Computed values

Compound & Symmetry & Case & Functional & Result \\
\hline
Co$_{2}$NiGa$_{3}$ & #123 & - & r²SCAN+rVV10 & N(E) within ~0.4 eV of E$_{F}$ 0.479 states/eV per atom \\
ScCoIr2B2 & Cccm & +2% biaxial strain in the (010) plane, other dimensions held & HSE03 & N(E) within ~0.4 eV of E$_{F}$ 0.293 states/eV per atom; E$_{strained}$ − E$_{unstrained}$ 17.55 meV atom⁻¹; mean in-plane stress σ$_{∥}$ (positive = tensile) 11.25 GPa \\
Sc$_{3}$OsRuAu & #139 & - & r²SCAN & N(E) within ~0.4 eV of E$_{F}$ 0.398 states/eV per atom; maximum zone-centre vibrational frequency of the computational cell 324.4 cm-1; formation energy referenced to the P4/mmm phases of Sc$_{3}$Ru$_{2}$Au and Sc$_{3}$Os$_{2}$Au -2.562 meV atom⁻¹ \\
PtNiCo$_4$Fe$_2$B$_4$ & Amm2 & - & HISS & N(E) within ~0.4 eV of E$_{F}$ 0.166 states/eV per atom; spin polarisation near the Fermi level 25.01 %; max. atomic spin moment m$_{s}$ 3.448 μB \\